DFT results

hexagonal Pd6GeSi2 (No. 174); r2SCAN; resistivity from phonons at 300 K (in the basal plane) 20.43 μΩ cm; resistivity from phonons at 300 K (along c) 20.10 μΩ cm; electron-phonon coupling constant λ 0.313; electrons' mean free path at 300 K 10.15 nm
CdZn7Se2Te6 (Pmm2), -0.8% biaxial strain in the (010) plane; r2SCAN; lattice constant a 4.251 Å; lattice constant b 8.636 Å; lattice constant c 12.00 Å; density 5.631 g/cm³; mean distance to the nearest neighbour 2.587 Å; shortest distance from Cd to its first shell of neighbours 2.773 Å
tetragonal TaF4 (No. 139), -1% (001) biaxial strain; rVV10; lowest optical phonon at the zone centre (negative if imaginary) 112.9 cm⁻¹
rhombohedral LiThNTe (No. 166); HSE06; calculated smallest direct gap 1.949 eV
hexagonal Hf2CAs (No. 194); PBEsol (remark: without LO-TO splitting); top optical phonon 542 cm-1
tetragonal TiAl2Si (No. 139), cell parameters taken from ZrAl2Si; HSE06; calculated band gap 0.00 eV
orthorhombic TiIr2 (No. 65); PBEsol; energy of formation -0.79 eV/atom
monoclinic ordered Sr0.5Ca0.5Bi2O4 (No. 8), +2.4% (100) biaxial strain; rVV10; volume 18.6 Å³/atom
Ga4BAs4Sb (R3m); PBEsol; volume 21.9 Å³/atom
tetragonal NaLi2GaI4 (No. 139); r2SCAN; mean electron mass 0.27 m_e
monoclinic ordered Cd0.25Hg0.25Zn0.5Te0.75Se0.25 (No. 8); r2SCAN; mean electron mass 0.07 m_e
tetragonal Li3Ag3In2Al4Se12 (No. 82); HSE06; calculated band gap 2.57 eV
hexagonal CrNiP (No. 189); rVV10; volume 11.9 Å³/atom
B5N2P2Sb (R3m); r2SCAN+SOC; energy of formation 0.16 eV/atom
InAl4PAs4 (R3m); PBEsol; lowest optical phonon at the zone centre (negative if imaginary) 38.03 cm⁻¹
tetragonal ordered KLiSe0.5Te0.5 (No. 99); HSE06; volume 27.2 Å³/atom
orthorhombic VS (No. 62); LDA; density of states within about 0.2 eV of the Fermi level 0.898 states/eV per atom
tetragonal V2Sn (No. 139), +2% (100) biaxial strain; PET-OMat-S (machine-learned potential) (remark: without LO-TO splitting); top optical phonon 277 cm-1
tetragonal Fe3Ni4Ge (No. 123), at 8 GPa; PBEsol; net moment 1.13 μB/atom
Pd4InGaAl4 (C2/m), -1% uniaxial strain along [001]; CHGNet 0.3.0 (machine-learned potential) (remark: doubtful: it relaxed to a cell whose proportions differ from the given one's by over 8%); energy relative to the unstrained cell 0.648 meV/atom; uniaxial stress, positive in tension -0.086 GPa
MgNbCu4 (F-43m); PBEsol (remark: without LO-TO splitting); top optical phonon 343 cm-1
L12 Ni3Pd; LDA; density of states within about 0.2 eV of the Fermi level 1.653 states/eV per atom; spin polarisation near the Fermi level -75.53 %; largest spin moment on one atom 0.654 μB
Sc2GaN3 (Pmmn), on the lattice of Sc2AlN3; LMBJ; calculated smallest direct gap 1.806 eV
tetragonal Ag2Cu (No. 139); HISS; calculated band gap 0.00 eV